Task: estimate the r²SCAN result for FeB-type EuCu.
Answer: C11 56.3 GPa, C12 29.0 GPa, C13 25.4 GPa, C22 66.8 GPa, C23 30.0 GPa and C33 50.8 GPa

Q: What does r²SCAN give for BaNd2PtO5 (barium neodymium platinum oxide) [#127]?
A: The C11 is 205 GPa, the C12 is 107 GPa, the C13 is 88.4 GPa, the C33 is 253 GPa, the C44 is 47.2 GPa and the C66 is 75.6 GPa.

Task: estimate the r²SCAN result for Gd3AlO (gadolinium aluminum oxide) [#221].
Answer: C11 158 GPa, C12 48.2 GPa and C44 49.3 GPa

Q: What does r²SCAN give for Sr3Au3In8 intermetallic [#12]?
A: The C46 is -4.1 GPa.

Task: estimate the r2SCAN+rVV10 result for NpSe2Br2 [#12].
Answer: C44 7.4 GPa, C55 5.2 GPa, C66 16.8 GPa, C15 -0.3 GPa, C25 -0.4 GPa and C35 -1.2 GPa

Task: estimate the r²SCAN result for TiV2C3 (titanium vanadium carbide) [#12].
Answer: C44 229 GPa, C55 230 GPa, C66 217 GPa, C15 -21.7 GPa, C25 19.8 GPa and C35 1.0 GPa

Task: estimate the r²SCAN result for LuOs3B2 (lutetium osmium boride) [#191].
Answer: C11 436 GPa, C12 225 GPa, C13 178 GPa, C33 487 GPa and C44 164 GPa

Q: What does r2SCAN+rVV10 give for HfZr2Bi3 intermetallic [#63]?
A: The C11 is 127 GPa, the C12 is 57.3 GPa, the C13 is 78.9 GPa, the C22 is 185 GPa, the C23 is 41.3 GPa and the C33 is 193 GPa.

Q: What does r²SCAN give for YZr5O12 (yttrium zirconium oxide) [#1]?
A: The C11 is 384 GPa, the C12 is 108 GPa, the C13 is 128 GPa, the C22 is 293 GPa, the C23 is 147 GPa and the C33 is 360 GPa.

Task: estimate the r2SCAN+rVV10 result for NH4SmHP3O10 [#2].
Answer: C44 28.2 GPa, C55 29.3 GPa, C66 31.6 GPa, C14 6.6 GPa, C15 -7.0 GPa and C16 -4.8 GPa

Q: What does r2SCAN+U give for Na3FeO3 [P21/c]?
A: The C44 is 36.8 GPa, the C55 is 32.4 GPa, the C66 is 30.6 GPa, the C15 is -8.0 GPa, the C25 is -0.1 GPa and the C35 is -2.3 GPa.

Task: estimate the r²SCAN result for Ba2PdTeO6 [#12].
Answer: C44 27.2 GPa, C55 35.4 GPa, C66 32.1 GPa, C15 16.1 GPa, C25 -7.2 GPa and C35 7.8 GPa

Q: What does r²SCAN give for LaY6Al2 intermetallic [#12]?
A: The C44 is 41.9 GPa, the C55 is 21.4 GPa, the C66 is 42.3 GPa, the C15 is -7.5 GPa, the C25 is 4.7 GPa and the C35 is 8.8 GPa.

Q: What does r²SCAN give for Zr2Ti2Co intermetallic [#12]?
A: The C44 is 39.4 GPa, the C55 is 36.0 GPa, the C66 is 27.8 GPa, the C15 is -13.3 GPa, the C25 is 10.4 GPa and the C35 is 10.9 GPa.

Q: What does r²SCAN give for Sr4CaB3N6 [Im-3m]?
A: The C11 is 147 GPa, the C12 is 53.9 GPa and the C44 is 36.4 GPa.

Q: What does r²SCAN give for Fe2Pd5 intermetallic [#15]?
A: The C11 is 242 GPa, the C12 is 137 GPa, the C13 is 129 GPa, the C22 is 261 GPa, the C23 is 145 GPa and the C33 is 247 GPa.

Task: estimate the r²SCAN result for CaTi2Ir3 intermetallic [#123].
Answer: C11 280 GPa, C12 72.7 GPa, C13 102 GPa, C33 278 GPa, C44 63.5 GPa and C66 75.1 GPa

Q: What does r²SCAN give for Er3FeGe3 (erbium iron germanide) [#63]?
A: The C44 is 50.1 GPa, the C55 is 71.4 GPa and the C66 is 55.5 GPa.

Q: What does r²SCAN give for NiCu [C2/m]?
A: The C46 is 0.0 GPa.

Q: What does r²SCAN give for YMo2SbO9 [C2/c]?
A: The C11 is 130 GPa, the C12 is 41.3 GPa, the C13 is 29.8 GPa, the C22 is 77.9 GPa, the C23 is 35.1 GPa and the C33 is 71.2 GPa.

Q: What does r²SCAN give for HoHP4O12 [#14]?
A: The C11 is 112 GPa, the C12 is 12.3 GPa, the C13 is 25.5 GPa, the C22 is 76.6 GPa, the C23 is 15.3 GPa and the C33 is 69.4 GPa.

Task: estimate the r²SCAN result for ScCo5Ga7 intermetallic [#44].
Answer: C44 72.5 GPa, C55 64.6 GPa and C66 68.4 GPa

Q: What does r²SCAN give for Mn3Sn2Ge [P6/mmm]?
A: The C11 is 213 GPa, the C12 is 78.4 GPa, the C13 is 29.6 GPa, the C33 is 169 GPa and the C44 is 55.0 GPa.

Task: estimate the r²SCAN result for Nb5Ir intermetallic [#65].
Answer: C11 319 GPa, C12 137 GPa, C13 190 GPa, C22 339 GPa, C23 142 GPa and C33 315 GPa

Task: estimate the r2SCAN+U+rVV10 result for FeTeCl7 [P1].
Answer: C44 6.2 GPa, C55 6.1 GPa, C66 7.3 GPa, C14 0.3 GPa, C15 -0.9 GPa and C16 0.6 GPa

Task: estimate the r2SCAN+rVV10 result for Mg(O2)F2 [#12].
Answer: C46 1.0 GPa

Task: estimate the r²SCAN result for Sr2MnN2 (strontium manganese nitride) [#12].
Answer: C44 30.7 GPa, C55 34.8 GPa, C66 34.2 GPa, C15 6.2 GPa, C25 -1.3 GPa and C35 9.5 GPa

Task: estimate the r2SCAN+U result for Fe10O11 (iron oxide) [#2].
Answer: C45 6.9 GPa, C46 -2.3 GPa and C56 7.0 GPa

Q: What does r²SCAN give for KCuHfF7 (potassium copper hafnium fluoride) [#63]?
A: The C44 is 21.8 GPa, the C55 is 14.1 GPa and the C66 is 12.9 GPa.

Task: estimate the r2SCAN+rVV10 result for Cu2CdSnTe2Se2 [#42].
Answer: C44 28.6 GPa, C55 26.6 GPa and C66 12.2 GPa

Q: What does r²SCAN give for Sr2Pd6Sn [C2/m]?
A: The C46 is -5.7 GPa.

Task: estimate the r²SCAN result for Sc3ZrRu2 [P4/mmm].
Answer: C11 206 GPa, C12 71.6 GPa, C13 66.0 GPa, C33 138 GPa, C44 46.6 GPa and C66 32.9 GPa